| Compound | Case | Theory | Remark | Quadrupole coupling C_Q of ¹⁷O [MHz] | Field-gradient asymmetry η |
|---|---|---|---|---|---|
| amorphous multicomponent oxide with In, Ga and Zn cations in a mole ratio of 2:2:1 | O atom (bonded to 3 In; 3.36 Å from the defect) at interstitial H (charge +1; as a hydroxyl; nearest metals In at 2.3 Å, In at 2.6 Å, In at 2.7 Å, In at 2.7 Å and Ga at 3.0 Å) | r2SCAN | such values missed their lab check; a learned potential made the glass; includes a lasting rearrangement of the glass | 3.79 | 0.85 |